Y6Bi2SbTe3 (C2/m), (001) surface, ending in Bi over Y by r²SCAN+rVV10 → vacuum work function 4.41 eV
Fe7Sn8(001) (P2/m, #10), outermost layer Sn, subsurface Fe by DFT (r2SCAN) → vacuum work function 4.45 eV
UPdGa(10-10) (P-62m, #189), outermost layer UPdGa, subsurface Ga by DFT (r2SCAN) → vacuum work function 3.21 eV
Heusler Fe2MnSi(100), outermost layer 2 Fe, subsurface MnSi by DFT (r2SCAN) → vacuum work function 4.27 eV